Calculated properties

Q: What does PET-MAD-S 1.6+D3(BJ) (machine-learned potential) give for KNaMg$_{2}$Bi$_{2}$ (P4mm)?
A: The c$_{44}$ is 9.69 GPa, the Poisson's ratio (Voigt–Reuss–Hill average) is 0.261, the polycrystalline longitudinal sound velocity is 3.032 km/s, the isotropic aggregate V$_{S}$ is 1.725 km/s and the Debye temperature from elastic constants is 183.0 K.

Task: estimate the MACE-MPA-0 (machine-learned potential) result for SrRh$_{2}$O$_{6}$ (P$\bar{3}$1m).
Answer: c$_{44}$ 22.96 GPa, Poisson's ratio (Voigt–Reuss–Hill average) 0.330, polycrystalline longitudinal sound velocity 4.961 km/s, isotropic aggregate V$_{S}$ 2.498 km/s and Debye temperature from elastic constants 343.0 K

Q: What does BEEF-vdW give for In2Ga2Al3N7 (Cm) (remark: doubtful: it includes the strain energy of another functional's geometry)?
A: The ΔH$_{mix}$ relative to In$_{4}$Al$_{3}$N$_{7}$ (Imm2) and Ga$_{4}$Al$_{3}$N$_{7}$ (Imm2) is 11.43 meV per atom.

Task: estimate the DFT-LDA result for a Pd$_{\mathrm{Ti}}$ center in titanium trisulphide (TiS$_{3}$) (P2$_{1}$/m) (substituted fraction x = 1/8) (remark: doubtful: it includes the strain energy of another functional's geometry).
Answer: substitutional energy 4.54 eV

Q: What does MACE-MPA-0+D3(BJ) (machine-learned potential) give for SiGeS$_{4}$ (I4$_{1}$/a)?
A: The formation energy per atom is -0.54 eV atom⁻¹.

Task: estimate the EAM (force field) result for Ag$_{5}$Al (P$\bar{6}$2m).
Answer: average volume per atom 17.1 Å3/atom

Q: What does mBEEF give for Te substituting for P in MgP2H10O10 (P-1) (1 in 4)?
A: The total spin moment m$_{s}$ of the cell is 1 μ_B and the largest atomic spin magnetic moment is 0.203 μ_B.

Task: estimate the r2SCAN+SOC result for a C$_{\mathrm{i}}^{0}$ center in Zr$_{2}$Ta$_{2}$MoC$_{5}$ (C2/m) (30 atoms/cell).
Answer: electronic DOS in a window of about ±0.4 eV centered on the Fermi energy 0.309 states/eV per atom

Q: What does r2SCAN meta-GGA give for TaNbWRu (F$\bar{4}$3m)?
A: The formation energy per atom is -0.26 eV atom⁻¹.

Q: What does SevenNet-0 (machine-learned potential) give for an I$_{\mathrm{Te}}$ center in rocksalt indium(II) telluride (substituted fraction x = 1/16)?
A: The substitutional energy is -0.41 eV.

Q: What does DFT (PBEsol) give for SrTiVO$_{5}$ (C2/c) (remark: doubtful: differences from other cells or methods may come from unequal k-meshes, smearings or other settings)?
A: The largest atomic spin magnetic moment is 0.509 μ_B.

Q: What does HISS+SOC give for a Te$_{\mathrm{Sb}}$ center (site 3 of 3) in In$_{8}$As$_{3}$Sb$_{5}$ (P$\bar{1}$) (20% Te-doped)?
A: The electronic DOS in a window of about ±0.4 eV centered on the Fermi energy is 0.369 states/eV per atom.

Task: estimate the HSE06 hybrid DFT result for a Bi$_{\mathrm{Sr}}$ center in RaSrBr$_{4}$ (R$\bar{3}$m) (substituted fraction x = 1/4) (remark: doubtful: it includes the strain energy of another functional's geometry).
Answer: substitutional energy 6.55 eV

Task: estimate the r2SCAN+rVV10 result for N substituting for C in C (P6/mmm) (1 in 36) (remark: doubtful).
Answer: total spin moment m$_{s}$ of the cell 0.375 μ_B and largest atomic spin magnetic moment 0.035 μ_B

Task: estimate the r2SCAN meta-GGA result for the (010) surface of CaInBr3 (Cmcm) (13.8 Å film).
Answer: E$_{vac}$ − E$_{VBM}$ 6.04 eV

Q: What does HSE06 hybrid DFT give for a Mn$_{\mathrm{Fe}}$ center in langasite-type Sr$_{3}$Fe$_{3}$Si$_{2}$SbO$_{14}$ (substituted fraction x = 1/6) (remark: not the ground state)?
A: The calculated largest energy gap near the Fermi level is 3.180 eV, the calculated HOMO-LUMO gap is 3.180 eV, the total spin moment m$_{s}$ of the cell is 29 μ_B and the largest atomic spin magnetic moment is 4.043 μ_B.